HSE06-D3(BJ)//r2SCAN+rVV10 predicts that the reaction Si-H* + Al(OMe)3 → Si-Al(OMe)2* + MeOH (ligand exchange on a hydrogen-ended surface) on Si(100)-(2×1), with one H on each dimer atom (1.18 nm² cell) (remark: its k-points omit Γ, so the gap may be too wide) has a calculated HOMO–LUMO gap of the thin slab before reaction (including surface states) of 2.12 eV, a vacuum-referenced highest occupied level of the unreacted slab of -5.50 eV, a vacuum-aligned lowest empty level of the slab before the surface reaction of -3.38 eV, a calculated E_LUMO − E_HOMO of the thin slab in the TS configuration (surface states counted) of 2.13 eV, a calculated HOMO–LUMO gap of the thin slab after reaction (including surface states, any gaseous by-product removed) of 2.13 eV and a slab HOMO energy vs. vacuum after reaction (any gas-phase product removed) of -5.38 eV.

HSE06-D3(BJ)//r2SCAN+rVV10 gives the etch step (*CH2)2(*O)SiF + HF(g) + HF(g) → (*CH2)2SiF2 + *OH + HF(g) (HF breaking the Si-O back bond, with a second HF as the proton's relay; CH2 in place of two of the site's O neighbours) on α-cristobalite SiO2(101) with 4.9 single silanols per nm² (1.63 nm² cell) a calculated HOMO–LUMO gap of the thin slab before the step, including surface states of 7.10 eV, a vacuum-aligned HOMO level of the starting slab of -8.38 eV, a LUMO level of the slab before the etch step (E_vac = 0) of -1.28 eV, a calculated HOMO–LUMO gap of the thin slab after the step (including surface states, any gaseous product removed) of 7.42 eV, a highest occupied energy level of the slab relative to vacuum after the reaction step and removal of any gaseous product of -8.76 eV and a lowest unoccupied eigenvalue of the reacted slab, referenced to the vacuum level, with no gas-phase products present of -1.34 eV.

HSE06-D3(BJ)//r2SCAN+rVV10 predicts that the etch step *Ga + *OH + HF(g) + H2O(g) → *Ga-F + H2O(g) + H2O(g) (HF turning OH into H2O, with H2O as the proton's relay) on β-Ga2O3(010) covered by 5.8 terminal OH and 5.8 bridging OH groups per nm² (1.37 nm² cell) (remark: the saddle covers only a later part of the step) has a calculated thin-slab energy gap at the reaction saddle point, taking surface states into account of 4.65 eV.

HSE06-D3(BJ)//r2SCAN+rVV10 gives the etch step CF4(g) → CF2 (on 1 N) + 2 F (each on 1 Al), with the surface's Al-N formed, and Al-N parted (CF4 breaking its C-F bond) on adsorbate-free AlN(10-10) (0.93 nm² cell) (remark: crowded by its periodic images) a calculated HOMO–LUMO gap of the thin slab before the step, including surface states of 3.89 eV, a vacuum-aligned HOMO level of the starting slab of -6.34 eV, a LUMO level of the slab before the etch step (E_vac = 0) of -2.45 eV, a calculated thin-slab energy gap at the reaction saddle point, taking surface states into account of 0.64 eV and a calculated E_gap (thin slab, incl. surface states, products adsorbed) of 3.99 eV.